| compound | symmetry | case | method | remark | result | observed |
|---|---|---|---|---|---|---|
| PtTiSe4 | P-3m1, #164 | neutral selenium vacancy (next to 3 Ti), 24-atom supercell, elemental reference states | PET-OMat-S (machine-learned potential) | doubtful: it includes the strain energy of another functional's geometry | energy of formation 2.1 eV | - |
| SnSi3O8 | Cmmm, #65 | neutral oxygen vacancy (next to 1 O, 2 Si and 1 Sn), 24-atom supercell, elemental reference states | TPSS | doubtful: it includes the strain energy of another functional's geometry | energy of formation 3.8 eV | - |
| zinc-blende aluminium nitride | - | (110) face, 9.3 Å slab | SCAN | - | ionization energy 5.9 eV | AlN (P63mc): ionisation energy 9.5 eV (air-exposed epitaxial film, unchanged after sputter and anneal, synchrotron ARUPS) |
| SnSiO4 | P2_1, #4 | fluorine-on-oxygen substitution (site 3 of 8), substitution level 1/16 | SevenNet-0 (machine-learned potential) | - | energy of substitution 0.3 eV | - |
| NbScSi2 | Pmc2_1, #26 | - | DFT-r2SCAN | - | N(E) within ~0.4 eV of EF 0.302 states/eV per atom | - |
| NbSeTe | P3m1, #156 | neutral native niobium interstitial, 36-site supercell | DFT (LDA) | - | N(E) within ~0.4 eV of EF 0.567 states/eV per atom | - |
| Na2Bi2S3Te | Cm | - | PET-MAD-S 1.6 (machine-learned potential) | without LO-TO splitting | maximum zone-center phonon frequency (no LO-TO splitting) 234 cm^-1 | - |
| Zr3GeO8 | I-42m | - | DFT-PBEsol | - | E_f -3.1 eV atom⁻¹ | - |
| matlockite-type BaFCl | P4/nmm | (100) surface, 4.3 Å film | DFT-r2SCAN | - | ionization energy 7.5 eV | - |
| ScGe | Cmcm | (010) surface, 10.1 Å film | DFT (LDA) | doubtful: it includes the strain energy of another functional's geometry | γ_surf 1.2 J m-2 | - |
| Zn6S4SeTe | P3m1, #156 | neutral tellurium-on-zinc antisite (site 4 of 6), 36-site supercell | DFT-PBEsol | - | average outward displacement of the defect's nearest neighbors 0.340 angstrom; maximum atomic displacement in the host lattice 0.444 angstrom | - |
| beta-antimony(III,V) oxide | - | (001) face, 3.9 Å slab | DFT-r2SCAN | doubtful: it includes the strain energy of another functional's geometry | γ_surf 1.1 J m-2 | - |
| GaIn4PAs4 | Imm2, #44 | (010) face, 8.4 Å slab | DFT-PBEsol | - | γ_surf 0.6 J m-2 | - |
| Sn2CdMgO6 | R3, #146 | zinc-on-cadmium substitution, substitution level 1/4 | PET-OMat-S (machine-learned potential) | - | energy of substitution -0.4 eV | - |
| ZrTiN2 | R-3m | neutral Ti vacancy, 28-atom cell | TPSS | - | N(E) within ~0.4 eV of EF 0.295 states/eV per atom | - |
| Hf3Ge3N8 | Imm2, #44 | - | MACE-MPA-0 (machine-learned potential) | - | E_f -0.7 eV atom⁻¹ | - |
| Cu2SeTe | Pmm2, #25 | two-dimensional structure, 2-layer | PBE+D3(BJ) | - | N(E) within ~0.2 eV of EF 0.407 states/eV per atom | - |
| altaite (lead monotelluride) | - | - | DFT-PBEsol | - | lattice parameter a 6.433 angstrom | a = 6.452 Å (300 K) |
| FeB4 | Pnnm | - | DFT-PBE | doubtful: it includes the strain energy of another functional's geometry | E_f -0.2 eV atom⁻¹ | - |
| NiMgH2 | P4/mmm, #123 | neutral nickel vacancy, +1% biaxial epitaxial strain on (001) (ordered-phase indexing), 32-atom simulation cell | vdW-DF-cx | - | N(E) within ~0.4 eV of EF 0.159 states/eV per atom | - |
| vanadium oxymonochloride (VOCl) | Pmmn, #59 | two-dimensional structure, 1 layer thick | RPBE | - | calculated energy band gap 0.0 eV | bulk VOCl (Pmmn): band gap 2.0 eV (bulk) |
| MoWTa | Amm2, #38 | (010) face, 4.5 Å slab | DFT-PBEsol | - | electron work function 4.7 eV | - |
| LiBC5 | Amm2 | (010) surface, 3.8 Å film | DFT-PBE | - | N(E) within ~0.2 eV of EF 0.174 states/eV per atom | - |
| BiSbS3 | R3m, #160 | - | PBE+D3 | - | calculated direct gap Eg,dir 0.369 eV | - |
| NbAlN2 | R-3m, #166 | (11-20) face, 5.7 Å slab | DFT (LDA) | - | electron work function 4.1 eV | - |
| face-centered cubic platinum | - | (001) face, 9.8 Å slab | DFT-PBEsol | - | γ_surf 2.2 J m-2 | Pt (Fm-3m): mean surface energy 2.28 J/m² (solid at melting point) |
| emplectite (BiCuS2) | - | (010) face, 9.7 Å slab | DFT-PBEsol | - | mean NN distance 2.316 angstrom; slab thickness between the outermost nuclei 7.782 angstrom; shortest nearest-neighbor distance 2.210 angstrom | - |
| HfCo2Si2 | I4/mmm, #139 | (100) face, 3.7 Å slab | DFT-PBEsol | - | γ_surf 2.6 J m-2 | - |
| NaNbN2 | R-3m | - | DFT-PBEsol | - | volume 12 Å3/atom | - |
| Fe4NiCo3 | Im-3m, #229 | manganese-on-nickel substitution, substitution level 1/4 | DFT-PBE | - | N(E) within ~0.4 eV of EF 0.865 states/eV per atom; spin polarisation in the vicinity of the Fermi level -50.82 %; net magnetic moment of the simulation cell (spin only) 69.58 μ_B; largest local spin magnetic moment μ_spin 2.801 μ_B | - |
| PdNiSi2 | Pmn21 | (100) surface, 5.1 Å film | revPBE | doubtful: it includes the strain energy of another functional's geometry | γ_surf 1.5 J m-2 | - |
| alpha-quartz germanium oxide | - | (0001) face, 9.6 Å slab | DFT-HSE06 | - | calculated direct gap Eg,dir 5.159 eV | bulk GeO2 (hexagonal, quartz type, P3121): band gap 6.6 eV |